Calculated properties

## Cu₂ZnSiS₂Se₂ (space group Fmm2), -1% biaxial strain in the (001) plane
DD-r2SCANH results
computed VBM–CBM gap: 2.2 eV

## K2SiGeH6 (space group Pm)
DFT-r2SCAN results
remark: without LO-TO splitting
highest-frequency Γ mode without LO–TO splitting: 1947 1/cm

## NiCuSb2 (space group P-3m1), -2% biaxial strain in the (11-20) plane
DFT-r2SCAN results
computed VBM–CBM gap: 0.0 eV

## Sn₄Si₃C (space group P3m1)
DFT-HSE06 results
N(E) within ~0.2 eV of E_F: 0.070 states/eV per atom
G_H: 42.79 GPa
Young's modulus E in the Hill approximation: 107.1 GPa
elastic stiffness coefficient c11: 127.5 GPa
elastic stiffness coefficient c12: 46.96 GPa
elastic stiffness coefficient c13: 32.56 GPa

## ScZrRuFe (space group F4̄3m), -1.5% biaxial strain in the (001) plane
LAK results
computed VBM–CBM gap: 0.0 eV

## MgAuAs (space group P6₃mc)
DFT-HSE06 results
N(E) within ~0.2 eV of E_F: 0.092 states/eV per atom

## La₃Tl₃S₃TeSe₂ (space group Cm)
TASK results
directional harmonic mean hole mass ⟨1/m_h*⟩⁻¹: 0.484 m0

## ScAu₄ (space group I4/m), +2.4% uniaxial strain along [110]
DFT-r2SCAN results
cell volume per atom: 18 A^3/atom